First-principles data

Task: estimate the r2SCAN+rVV10 result for VNb2Rh3 (P4/mmm).
Answer: enthalpy of formation -0.44 eV atom⁻¹

Q: What does PET-MAD-S 1.6 (machine-learned potential) give for InAlSe3 (Cc)?
A: The enthalpy of formation is -0.85 eV atom⁻¹.

Task: estimate the PET-OMat-S (machine-learned potential) result for In5AlN4As2 (P3m1).
Answer: enthalpy of formation 0.05 eV atom⁻¹

Q: What does AM05 give for BaAgZn2Ga (Imm2) (remark: doubtful: it includes the strain energy of another functional's geometry)?
A: The enthalpy of formation is -0.22 eV atom⁻¹.

Task: estimate the HSE result for ZrWC (P-62m) (remark: doubtful: it includes the strain energy of another functional's geometry).
Answer: enthalpy of formation 0.11 eV atom⁻¹

Q: What does LAK give for Mn3Ir (Pm-3m)?
A: The enthalpy of formation is -0.19 eV atom⁻¹.

Task: estimate the mBEEF result for AgLa3Y2 (P4/mmm).
Answer: enthalpy of formation -0.07 eV atom⁻¹

Task: estimate the HSE result for Sc2In2N (R-3m) (remark: doubtful: it includes the strain energy of another functional's geometry).
Answer: enthalpy of formation -1.00 eV atom⁻¹